{"compound": "triclinic In2Ga3AsN4", "space_group": "P1", "system": "uniaxial ε_[001] = +2.4%, ε⊥ = 0", "method": "HSE06@PBE", "calculated band gap [eV]": 1.0}
{"compound": "CoPd2NiAl4", "space_group": "I4mm", "method": "optB88-vdW", "calculated band gap [eV]": 0.0}
{"compound": "InBNP", "space_group": "Cm", "method": "rev-vdW-DF2", "calculated band gap [eV]": 0.0}
{"compound": "tetragonal BaSn2PAs", "space_group": "P4mm", "system": "external pressure of 6 GPa", "method": "DFT (LDA)", "calculated band gap [eV]": 0.0}
{"compound": "CeZnCuO4", "space_group": "I4mm", "system": "on the lattice of CeCdCuO4", "method": "LDA+U", "calculated band gap [eV]": 0.0}
{"compound": "tetragonal In2GaAlP4", "space_group": "I-4", "observed": "Al0.25Ga0.25In0.5P (alloy, F-43m): band gap 2.25 eV (disordered alloy, at direct-indirect crossover composition)", "method": "PBE0@PBE", "calculated band gap [eV]": 2.9}
{"compound": "rhombohedral BiInGa2O6", "space_group": "R3", "system": "[1-100]–[0001] shear strain: +2.4%", "method": "GLLB-SC", "calculated band gap [eV]": 3.4}
{"compound": "orthorhombic Pb3HfTi2O9", "space_group": "Pmm2", "method": "HSEsol", "calculated band gap [eV]": 3.3}